Simulation summary

Mo-Ru-Al compound MoRuAl4 in Cmmm, (100) surface plane, film thickness 9.0 Å; PET-OMat-S (machine-learned potential); surface energy 1.57 J m-2
CaIrO4 (calcium iridium oxide) in P21/c, (010) surface plane, film thickness 5.1 Å; MACE-MPA-0 (machine-learned potential); surface energy 0.73 J m-2
LiNbO3-type LiUO3, (11-20) surface plane, film thickness 10.8 Å; PBEsol; surface energy 1.04 J m-2
In2GaNSb2 in P3m1, (11-20) surface, 8.2 Å film; MACE-MPA-0 (machine-learned potential); surface energy 0.15 J m-2
Cd3Zn2Se2Te3 in R3m, (11-20) surface plane, film thickness 8.7 Å; Stillinger-Weber (force field); surface energy 0.69 J m-2
Rb4KH5 in R-3m, (11-20) surface, 4.1 Å film; HSE06; surface energy 0.23 J m-2
PdNiCu2 in R-3m, (11-20) surface, 7.8 Å film; AM05 (remark: doubtful: it includes the strain energy of another functional's geometry); surface energy 2.27 J m-2
CdHg2Te3 (cadmium mercury telluride) in I-4m2, (100) surface plane, film thickness 6.9 Å; PET-OMAD-S (machine-learned potential); surface energy 0.21 J m-2
Ca2ZrO4 (calcium zirconium oxide) in Pbam, (010) surface plane, film thickness 9.8 Å; WC (remark: doubtful: it includes the strain energy of another functional's geometry); surface energy 1.27 J m-2
Pr-Pd-Ga compound PrPdGa in Pnma, (010) surface plane, film thickness 4.5 Å; PBEsol; surface energy 1.32 J m-2
chromium aluminum carbide (Cr2AlC) in R-3m, (11-20) surface plane, film thickness 7.0 Å; HSE06 (remark: doubtful: it includes the strain energy of another functional's geometry); surface energy 1.56 J m-2
Ti-Co-In compound Ti2CoIn in C2/m, (110) surface plane, film thickness 9.0 Å; r²SCAN+rVV10; surface energy 1.96 J m-2
In2Te in C2/m, (110) surface, 8.2 Å film; mBEEF (remark: doubtful: it includes the strain energy of another functional's geometry); surface energy 0.07 J m-2
RbAuSeS2 in C2/c, (100) surface plane, film thickness 9.1 Å; rev-vdW-DF2 (remark: doubtful: it includes the strain energy of another functional's geometry); surface energy 0.25 J m-2
Hf2ZrCoCu2Al3 in Amm2, (010) surface plane, film thickness 5.6 Å; PBEsol; surface energy 2.27 J m-2
Ti-Pt-Al compound Ti2PtAl3 in Cmmm, (100) surface plane, film thickness 9.5 Å; rMS-RPBEl (remark: doubtful: it includes the strain energy of another functional's geometry); surface energy 1.95 J m-2
Ca-Pd-Ag compound Ca5Pd4Ag in P4/mmm, (110) surface plane, film thickness 9.9 Å; r²SCAN+D3(BJ)-ATM (remark: doubtful: it includes the strain energy of another functional's geometry); surface energy 0.90 J m-2
CrB-type YGe, (100) surface plane, film thickness 4.2 Å; PBEsol; surface energy 1.60 J m-2
Fe-Pt-Ni compound Fe3Pt4Ni2 in C2/m, (100) surface plane, film thickness 11.8 Å; r²SCAN+rVV10 (remark: doubtful: it includes the strain energy of another functional's geometry); surface energy 2.52 J m-2
Ca3AuIn3Ge2 (calcium gold indium germanide) in P-62m, (10-10) surface plane, film thickness 6.3 Å; HSE06 (remark: doubtful: it includes the strain energy of another functional's geometry); surface energy 0.93 J m-2
Pt-Ni-Ga compound Pt4Ni3Ga in I4/mmm, (100) surface plane, film thickness 5.8 Å; HSE06 (remark: doubtful: it includes the strain energy of another functional's geometry); surface energy 1.85 J m-2
Ti-Cr-Co compound Ti2CrCo in P4/mmm, (110) surface plane, film thickness 8.4 Å; LDA (remark: doubtful: it includes the strain energy of another functional's geometry); surface energy 2.75 J m-2
BaCa4Te5 (barium calcium telluride) in C2/m, (110) surface plane, film thickness 8.6 Å; LDA (remark: doubtful: it includes the strain energy of another functional's geometry); surface energy 0.73 J m-2
ScCo4Sn2Ge4 (scandium cobalt tin germanide) in I-42m, (100) surface plane, film thickness 9.7 Å; LDA (remark: doubtful: it includes the strain energy of another functional's geometry); surface energy 1.68 J m-2
Ti-Mo-Al compound TiMo2Al in F-43m, (110) surface plane, film thickness 6.6 Å; EAM (force field); surface energy 1.53 J m-2
Y-Cu-Al compound YCu4Al2 in I4/mmm, (101) surface plane, film thickness 7.9 Å; WC (remark: doubtful: it includes the strain energy of another functional's geometry); surface energy 1.62 J m-2
SnCoGe (tin cobalt germanide) in F-43m, (110) surface plane, film thickness 6.2 Å; HSE06 (remark: doubtful: it includes the strain energy of another functional's geometry); surface energy 1.09 J m-2
Pt7SnSb2 (platinum tin antimonide) in I4/mmm, (100) surface plane, film thickness 7.9 Å; r2SCAN; surface energy 1.30 J m-2
V-Ir compound VIr5 in Cmmm, (100) surface plane, film thickness 7.6 Å; MACE-MPA-0 (machine-learned potential); surface energy 2.88 J m-2
CoGeTe in Pbca, (001) surface plane, film thickness 11.0 Å; HISS+SOC (remark: doubtful: it includes the strain energy of another functional's geometry); surface energy 0.84 J m-2
Zr-Au-Cu compound ZrAuCu in P-6m2, (11-20) surface plane, film thickness 6.7 Å; HSE06 (remark: doubtful: it includes the strain energy of another functional's geometry); surface energy 1.87 J m-2
Pt-Pd compound Pt4Pd3 in Immm, (010) surface plane, film thickness 9.8 Å; PBEsol; surface energy 2.09 J m-2